free-standing (100) slab of polar orthorhombic (Pca21) Hf0.5Zr0.5O2 with 4 cation layers, polarization along c, alternating Hf and Zr planes, 2 O per 26 Å² cell on each surface replaced by 2 F each; HSE06 on r2SCAN+rVV10 geometries (remark: not checked against measurements; the k-mesh can miss a band edge); ionization potential E_vac − E_VBM at the positively polarized surface: 10.46 eV; ionization potential of the negatively polarized surface: 10.52 eV; P+ surface electron affinity: 4.62 eV; electron affinity (EA) on the face with negative polarisation charge: 4.68 eV; theoretical energy gap (counting any surface states): 5.84 eV
a free-standing (001) film of 6 cation layers cut from monoclinic (P21/c) ZrO2, with 1 × (O replaced by NH) on each face per 27 Å² cell; one-shot HSE06 on r2SCAN+rVV10 orbitals and geometries (remark: not checked against measurements; sensitive to the arrangement of H; the k-mesh can miss a band edge); ionisation potential averaged over the two faces: 6.11 eV; electron affinity referenced to the mean vacuum level of the two surfaces: 2.04 eV; theoretical energy gap (counting any surface states): 4.07 eV
a free-standing (111) film of 5 cation layers cut from polar orthorhombic (Pca21) HfO2, polar axis c, with 2 × (O replaced by NH) on each face per 45 Å² cell; one-shot HSE06 on r2SCAN+rVV10 orbitals and geometries (remark: not checked against measurements; sensitive to the arrangement of H; the k-mesh can miss a band edge); ionization potential E_vac − E_VBM at the positively polarized surface: 5.39 eV; ionization potential of the negatively polarized surface: 6.88 eV; P+ surface electron affinity: 1.03 eV; electron affinity (EA) on the face with negative polarisation charge: 2.52 eV; theoretical energy gap (counting any surface states): 4.36 eV